Computed values

protonolysis reaction NbF5(g) + HBr(g) → NbBrF4(g) + HF(g) by ωB97X-D3(BJ) -> S(TS) − S(separated reactants) at 298 K and 1 bar on the singlet spin surface -139.6 J/(mol K), zero-point energy correction to the activation enthalpy from separated reactants (singlet pathway) 0.1 kJ mol⁻¹
oxidative addition reaction Mo(C6H6)(CO)2 + CH3CH2I → Mo(C2H5)(C6H6)I(CO)2 in the gas phase by ωB97X-D3(BJ) -> S(TS) − S(separated reactants) at 298 K and 1 bar on the singlet spin surface -183.8 J/(mol K), zero-point energy correction to the activation enthalpy from separated reactants (singlet pathway) 0.9 kJ mol⁻¹
protonolysis reaction SnH3(CH3)(g) + H2(g) → SnH4(g) + CH4(g) by ωB97X-D3(BJ) -> S(TS) − S(separated reactants) at 298 K and 1 bar on the singlet spin surface -110.6 J/(mol K), zero-point energy correction to the activation enthalpy from separated reactants (singlet pathway) 5.7 kJ mol⁻¹
gas-phase silylation Pt(MeCp)(CH3)3 + Si2Cl6 → Pt(SiCl3)(MeCp)(CH3)2 + SiCl3CH3 by ωB97X-D3(BJ) -> S(TS) − S(separated reactants) at 298 K and 1 bar on the singlet spin surface -210.1 J/(mol K), zero-point energy correction to the activation enthalpy from separated reactants (singlet pathway) 3.7 kJ mol⁻¹
metathesis reaction SnCl4 + SiH(CH3)3 → SnHCl3 + SiCl(CH3)3 in the gas phase by ωB97X-D3(BJ) -> S(TS) − S(separated reactants) at 298 K and 1 bar on the singlet spin surface -160.4 J/(mol K), zero-point energy correction to the activation enthalpy from separated reactants (singlet pathway) 2.5 kJ mol⁻¹
PH3 oxidative addition at Rh(Me-amd)(CO)2 forming RhH(Me-amd)(PH2)(CO)2 in the gas phase, Me-amd: N,N'-dimethylacetamidinate by ωB97X-D3(BJ) -> S(TS) − S(separated reactants) at 298 K and 1 bar on the singlet spin surface -146.4 J/(mol K), zero-point energy correction to the activation enthalpy from separated reactants (singlet pathway) 0.9 kJ mol⁻¹
protonolysis reaction W(OH)Cl4(g) + H2O(g) → W(OH)2Cl3(g) + HCl(g) by ωB97X-D3(BJ) -> doublet TS entropy relative to isolated reactants (T = 298 K, p = 1 bar) -157.8 J/(mol K), change in zero-point energy on going from the free reactants to the doublet transition state -2.8 kJ mol⁻¹
protonolysis reaction RuO(OH)F3(g) + H2O(g) → RuO(OH)2F2(g) + HF(g) by ωB97X-D3(BJ) -> S(TS) − S(separated reactants) at 298 K and 1 bar on the singlet spin surface -166.8 J/(mol K), zero-point energy correction to the activation enthalpy from separated reactants (singlet pathway) 2.4 kJ mol⁻¹
gas-phase reaction CoCp(CO) + Si(OH)3(Si(OH)3) → Co(Si(OH)3)2Cp(CO), second reactant: a molecular model of an oxygen vacancy, which is an Si-Si bond; surface modeled: silica by ωB97X-D3(BJ) (remark: another of the model's groups binds in the highest saddle, which may lie too low; spin-contaminated) -> S(TS) − S(separated reactants) at 298 K and 1 bar on the singlet spin surface -221.4 J/(mol K), zero-point energy correction to the activation enthalpy from separated reactants (singlet pathway) 6.6 kJ mol⁻¹
metathesis reaction SiHCl(CH3)2 + AlH3 → SiH2ClCH3 + AlH2(CH3) in the gas phase by ωB97X-D3(BJ) -> S(TS) − S(separated reactants) at 298 K and 1 bar on the singlet spin surface -159.7 J/(mol K), zero-point energy correction to the activation enthalpy from separated reactants (singlet pathway) 14.5 kJ mol⁻¹
formation of Zn(C2H4)(C2H5) and OH from Zn(C2H5)2 and a free O atom via gas-phase abstraction by ωB97X-D3(BJ) -> Δ‡S at 298 K and 1 bar (triplet path, vs. separated reactants) -115.3 J/(mol K), ZPE term in the triplet-channel enthalpy barrier referenced to infinitely separated reactants -17.6 kJ mol⁻¹
the gas-phase protolysis Ga(CH3)3 + (CH3)3CNH2 → Ga((CH3)3CNH)(CH3)2 + CH4 by ωB97X-D3(BJ) -> S(TS) − S(separated reactants) at 298 K and 1 bar on the singlet spin surface -180.3 J/(mol K), zero-point energy correction to the activation enthalpy from separated reactants (singlet pathway) -5.2 kJ mol⁻¹